Computed values

Mo(CH3NCH2)(N(CH3)2)(ads) on Mo(321) by rev-vdW-DF2 → minimum Mo-Mo bond length between adsorbate and surface 2.48 angstrom, minimum adsorbate–surface C–Mo distance 2.34 angstrom, minimum adsorbate–surface N–Mo distance 2.12 angstrom, Mo-C bond length of the adsorbed species 2.37 angstrom, longest C-N bond length in the adsorbate 1.48 angstrom, Mo-N bond length of the adsorbed species 2.13 angstrom